Q: What does r2SCAN+rVV10 give for wurtzite AlN co-doped with Mg (12.5% of cation sites) and Zr (12.5% of cation sites) (fully relaxed Al36Mg6Zr6N48 supercell, one special quasi-random structure)?
A: The c-axis longitudinal acoustic velocity with piezoelectric stiffening is 9.13 km/s.

Task: estimate the HSE06 hybrid DFT result for wurtzite Al0.75Sc0.25N alloyed with Ga at 50% of the cation sites (fully relaxed Ga24Sc12Al12N48 supercell, one special quasi-random structure).
Answer: c-axis longitudinal acoustic velocity with piezoelectric stiffening 7.93 km/s